Computed values

We ran RPBE at r2SCAN's lattice on interstitial Si in 3C-SiC in F-43m (3C polytype, charge +2, Td symmetry) (remark: the ground state's spin is unsure; another spin is lower in r2SCAN) and found that its average distance between the defect Si atom and 4 neighboring C atoms is 1.839 Å.